First-principles data

Calculations on Si2H6* scission to SiH3SiH2* + H* over Ni-terminated δ-phase Ni2Si (100) (lattice axes b < a < c) carrying 2.9 preadsorbed CH2CHCH2 per nm² (A = 1.05 nm²) with rev-vdW-DF2 (remark: the layer rearranges into a higher form than its reference, and a lower one may exist) yield a Si-H distance in the transition state (breaking bond) of 2.14 Å, a magnitude of the transition state's imaginary frequency (rigid slab) of 394 cm-1, a net Bader charge on the adsorbate in the transition state of -0.11 e and a zero-point correction to the forward barrier of -0.04 eV.
Calculations on the reaction SiH3CH3* → SiH2CH3* + H* on Si-terminated NiSi2(111) precovered with 15.6 Si per nm² (1.15 nm² cell) with rev-vdW-DF2 yield a Si-H distance in the transition state (breaking bond) of 1.79 Å, a magnitude of the transition state's imaginary frequency (rigid slab) of 525 cm-1, a net Bader charge on the adsorbate in the transition state of -0.22 e and a zero-point correction to the forward barrier of -0.09 eV.
With rev-vdW-DF2, we obtain for SiH3Cl* dissociation into SiH2Cl* and H* on Si-terminated Mo3Si(110) with 5.9 preadsorbed I atoms per nm² (A = 1.35 nm²) (remark: the layer rearranges into a higher form than its reference, and a lower one may exist; getting through the layer probably has a higher barrier) a Si-H distance in the transition state (breaking bond) of 2.21 Å, a magnitude of the transition state's imaginary frequency (rigid slab) of 406 cm-1, a net Bader charge on the adsorbate in the transition state of -0.50 e and a zero-point correction to the forward barrier of -0.09 eV.
Calculations on the reaction SiH3CH3* → SiH2CH3* + H* on Si-terminated CoSi2(111) precovered with 5.4 CH3 per nm² (1.12 nm² cell) with rev-vdW-DF2 (remark: the surface itself rearranges; DFT didn't follow the whole path) yield a Si-H distance in the transition state (breaking bond) of 1.54 Å, a magnitude of the transition state's imaginary frequency (rigid slab) of 17 cm-1, a net Bader charge on the adsorbate in the transition state of 0.00 e and a zero-point correction to the forward barrier of -0.02 eV.
Calculations on the elementary step Si3H8* → SiH3SiHSiH3* + H* on CoSi(100) (Co/Si termination, CO precoverage 3.4 nm⁻²) (A = 1.17 nm²) with rev-vdW-DF2 (remark: the barrier may be too low, as DFT didn't follow the whole path) yield a Si-H distance in the transition state (breaking bond) of 2.41 Å, a magnitude of the transition state's imaginary frequency (rigid slab) of 409 cm-1, a net Bader charge on the adsorbate in the transition state of 0.04 e and a zero-point correction to the forward barrier of -0.04 eV.
With rev-vdW-DF2, we obtain for the reaction SiH2I2* → SiHI2* + H* on Si-terminated C54-TiSi2(111) precovered with 8.8 Br per nm² (1.36 nm² cell) (remark: the layer has a lower arrangement that the search missed; the barrier may be too high, as the path starts above the reactants' lowest state; the surface itself rearranges; counts from the reactant's rearranged layer; the top may be too high, as its layer is in a higher form than the reactant's; the search may have missed a lower arrangement of the layer; may include a further rebuilding of the surface; the layer is metastable) a Si-H distance in the transition state (breaking bond) of 2.14 Å, a magnitude of the transition state's imaginary frequency (rigid slab) of 458 cm-1, a net Bader charge on the adsorbate in the transition state of -0.45 e and a zero-point correction to the forward barrier of -0.07 eV.
With rev-vdW-DF2, we obtain for the dissociation of SiH3Cl* into SiH2Cl* and H* on the Si-terminated (112) surface of tetragonal WSi2 precovered with 9.6 Si/nm² (A = 1.24 nm²) (remark: the surface itself rearranges) a Si-H distance in the transition state (breaking bond) of 1.62 Å, a magnitude of the transition state's imaginary frequency (rigid slab) of 353 cm-1, a net Bader charge on the adsorbate in the transition state of -0.24 e and a zero-point correction to the forward barrier of -0.08 eV.
With rev-vdW-DF2, we obtain for SiH3CH3* → SiH2CH3* + H* on Si-precovered Ni/Si-terminated NiSi(111) (2.6 Si/nm²) (A = 1.16 nm²) a Si-H distance in the transition state (breaking bond) of 1.79 Å, a magnitude of the transition state's imaginary frequency (rigid slab) of 147 cm-1, a net Bader charge on the adsorbate in the transition state of -0.03 e and a zero-point correction to the forward barrier of -0.04 eV.
With rev-vdW-DF2, we obtain for the elementary step Si3H8* → SiH3SiHSiH3* + H* on tetragonal MoSi2(112) (Si termination) with N(CH3)2 pre-adsorbed at 4.0 per nm² (A = 1.24 nm²) a Si-H distance in the transition state (breaking bond) of 1.77 Å, a magnitude of the transition state's imaginary frequency (rigid slab) of 409 cm-1, a net Bader charge on the adsorbate in the transition state of -0.31 e and a zero-point correction to the forward barrier of -0.09 eV.